Calculations on Ba3RhN3 (Cmcm, #63) with DFT-PBEsol yield a ΔE_f of -0.50 eV/atom.
With r2SCAN+rVV10, we obtain for SrAgP (P63/mmc) a ΔE_f of -0.89 eV/atom.
Calculations on BiCuTe2 (R-3m, #166) with DFT-HSE06 yield a ΔE_f of -0.12 eV/atom. Measurements on BiCuTe2 (phase not stated) find a formation enthalpy of -61.3 kJ/mol, or -0.159 eV/atom (298 K, EMF).
With DFT-r2SCAN, we obtain for BaLaCu2Sb2 (P-3m1) a ΔE_f of -0.88 eV/atom.
Calculations on RbIr4Ge3 (P4/mmm, #123) with DFT-r2SCAN yield a ΔE_f of -0.19 eV/atom.
With r2SCAN+rVV10, we obtain for RbTlBr2 (P4/mmm, #123) a ΔE_f of -1.47 eV/atom.
With DFT-r2SCAN, we obtain for ThU3B8 (P6/mmm) a ΔE_f of -0.52 eV/atom.
Calculations on CsLuO2 (P63/mmc, #194) with DFT-HSE06 yield a ΔE_f of -2.66 eV/atom.
With DFT-r2SCAN, we obtain for MgTi2Rh2Sn2 (I-42d) a ΔE_f of -0.65 eV/atom.
With r2SCAN+rVV10, we obtain for BeIn2Te4 (I-4, #82) a ΔE_f of -0.44 eV/atom.
Calculations on Sr2TiNbO6 (I4/m, #87) with DFT-r2SCAN yield a ΔE_f of -3.29 eV/atom.
Calculations on HfCuSiP (P4/nmm) with DFT-r2SCAN yield a ΔE_f of -0.71 eV/atom.
Calculations on MgCu2-type YPt2 with DFT-PBEsol yield a ΔE_f of -1.10 eV/atom.
With r2SCAN+rVV10, we obtain for PdRhO2 (R-3m) a ΔE_f of -0.76 eV/atom.
With r2SCAN+rVV10, we obtain for ZrSnTe (P4/nmm) a ΔE_f of -0.82 eV/atom.
Calculations on rock-salt AgCl (Fm-3m) with DFT-r2SCAN yield a ΔE_f of -0.64 eV/atom. Experiment gives AgCl (Fm-3m) a formation enthalpy of -127.07 kJ/mol (cerargyrite, 298 K).
With DFT-r2SCAN, we obtain for HfOs3B (Pm-3m) a ΔE_f of -0.35 eV/atom.
Calculations on RbHSe (R3m, #160) with r2SCAN+rVV10 yield a ΔE_f of -0.83 eV/atom.
With r2SCAN+rVV10, we obtain for Tl2In2SeS3 (P-3m1, #164) a ΔE_f of -0.69 eV/atom.
Calculations on GeBrF5 (C2/c, #15) with r2SCAN+rVV10 yield a ΔE_f of -1.96 eV/atom.
Calculations on Mg3P2 (R-3c, #167) with r2SCAN+rVV10 yield a ΔE_f of -0.74 eV/atom. In the lab, Mg3P2 (Ia-3) shows a formation enthalpy of -464.6 kJ/mol (298 K, relative to white phosphorus).
Calculations on tetragonal LiYO2 with r2SCAN+rVV10 yield a ΔE_f of -3.18 eV/atom.
With DFT-r2SCAN, we obtain for TiTcCo (Ima2) a ΔE_f of -0.19 eV/atom.
Calculations on SeO3 (R-3c, #167) with DFT-r2SCAN yield a ΔE_f of -0.18 eV/atom. In the lab, SeO3 (P-421c) shows a formation enthalpy of -39.9 kcal/mol, or -0.433 eV/atom (298 K).